Computed values

- HfSiGe2O8 (C2/m): PBEsol electron effective mass m* 0.34 m0
- Mg2Si2PAs3 (C2): SevenNet-l3i5 (machine-learned potential) atomic volume 23 Å³/atom
- ReRh2 (Cmcm): PBEsol (remark: without LO-TO splitting) ω_max(Γ) 264 cm⁻¹
- LiSeAsS (Pm): PET-OMAD-S (machine-learned potential) E_f -0.6 eV atom⁻¹
- Y4O (Pm-3m): HSE06 electronic density of states near the Fermi level (within about 0.2 eV) 1.009 states/eV per atom
- SrMgCu2Ag2 (P-3m1), lattice parameters set to SrMgCu2Zn2 values: HSE06 lowest zone-centre optic mode frequency (negative when imaginary) 51.43 cm⁻¹
- MoAs (Cmcm): PBEsol calculated E_gap 0.0 eV
- ScBiS2 (C2/c): HISS electronic density of states near the Fermi level (within about 0.2 eV) 0.113 states/eV per atom